Computed values

Task: estimate the r²SCAN result for a chromium interstitial defect paired with carbon on a lattice site in diamond cubic Si (charge 0, Cs symmetry, local vibrational mode: the highest of 2 found about its light atoms) (remark: further local modes may be missing).
Answer: harmonic wavenumber 724 cm-1, harmonic wavenumber (64-site cell, one k-point) 714 cm-1, harmonic wavenumber (¹³C in place of ¹²C at the defect's C) 700 cm-1 and harmonic wavenumber (³⁰Si in place of ²⁸Si at a Si 1.92 Å from the defect's C) 722 cm-1

Q: What does rev-vdW-DF2 give for the band of the Hf-N stretch of N bonded to two C and Hf (mixed with the rock of CH3 bonded to N; the higher in wavenumber of 2 such; one mode per cell) at the reacting site before the step O-H* + O-Hf(C5H5)(NMe2)2* → (O)2Hf(C5H5)(NMe2)* + HNMe2 (earlier: HfCp(NMe2)3 binds at O-H and loses NMe2 as HNMe2) on a-SiO<sub>2</sub> (4.1 OH/nm²) (supercell cross-section 1.5 nm²) (remark: such values missed their lab check in r2SCAN+rVV10; one small patch, and a learned potential made the glass)?
A: The harmonic wavenumber is 534 cm-1.